Compound	Space group	Functional	Result
Li4SO3H4	Pm	HSE06	mean O NN distance 0.964 angstrom; mean S NN distance 1.344 angstrom
Cs2P2S5O	Imm2	HSE06	mean O NN distance 1.651 angstrom
Cs6B2S5O	Pm	r2SCAN	mean O NN distance 1.327 angstrom; mean S NN distance 1.859 angstrom